Calculated properties

DFT-r2SCAN gives the trigonal Bi2Cu4Sc3O6(0001) surface (space group P-3m1) an E_surf of 0.08 J m-2. DFT-r2SCAN predicts that the monoclinic ScGa3N4(10-1) surface (space group Cm) has an E_surf of 1.66 J m-2. r2SCAN+rVV10 gives the monoclinic RhCuGa2(010) surface (space group P21) an E_surf of 1.62 J m-2. DFT-r2SCAN gives the tetragonal Ta4Re4C(103) surface (space group P4/mmm) an E_surf of 3.43 J m-2. DFT-r2SCAN predicts that the triclinic Ca15Ti15Ru2O48(010) surface (space group P1) has an E_surf of 1.12 J m-2. DFT-r2SCAN predicts that the monoclinic ScHf5N4(401) surface (space group C2/m) has an E_surf of 2.14 J m-2. DFT-r2SCAN gives the (11-1) surface of Rb16B8O21 (space group P1) an E_surf of 0.33 J m-2. DFT-r2SCAN predicts that the triclinic CuHfRuNb7O21(1-10) surface (space group P1) (remark: may be polar) has an E_surf of 0.80 J m-2. r2SCAN+rVV10 predicts that the trigonal Sr3TeSe2(01-13) surface (space group P-3m1) has an E_surf of 0.65 J m-2. DFT-PBEsol gives the cubic LiLaPd6B(111) surface (space group F-43m) an E_surf of 1.36 J m-2. DFT-r2SCAN predicts that the tetragonal NaCuBeSnS4(100) surface (space group I-4) has an E_surf of 0.32 J m-2. DFT-r2SCAN predicts that the (111) surface of Sc2ZrTaOs4 (space group P4/mmm) has an E_surf of 2.98 J m-2. r2SCAN+rVV10 predicts that the cubic ZrOSe(211) surface (space group P213) has an E_surf of 1.12 J m-2. r2SCAN+rVV10 predicts that the orthorhombic K2CuVSe4(011) surface (space group Fddd) (remark: perhaps lowered by a distortion) has an E_surf of 0.20 J m-2. r2SCAN+rVV10 gives the monoclinic MgIn2SnN4(210) surface (space group Pc) an E_surf of 1.78 J m-2. DFT-r2SCAN gives the rhombohedral W3Mo3Al2(10-11) surface (space group R32) an E_surf of 2.99 J m-2. DFT-r2SCAN predicts that the orthorhombic Mn5As4(010) surface (space group Cmc21) has an E_surf of 0.81 J m-2. DFT-r2SCAN predicts that the monoclinic Sn5O6(100) surface (space group C2/c) has an E_surf of 0.07 J m-2. r2SCAN+rVV10 gives the tetragonal Li3In2AlTe6(110) surface (space group I-42d) an E_surf of 0.45 J m-2. DFT-r2SCAN predicts that the trigonal KIrS2(20-21) surface (space group P-3m1) has an E_surf of 0.70 J m-2. DFT-r2SCAN gives the hexagonal niobium disilicide(10-11) surface an E_surf of 1.94 J m-2. DFT-r2SCAN gives the tetragonal TiW2B4(111) surface (space group P42/mmc) an E_surf of 2.66 J m-2. DFT-r2SCAN predicts that the 6H hexagonal perovskite barium metagermanate(11-20) surface has an E_surf of 0.98 J m-2. DFT-PBEsol gives the trigonal ScHf3N4Te2(0001) surface (space group P-3m1) an E_surf of 0.61 J m-2.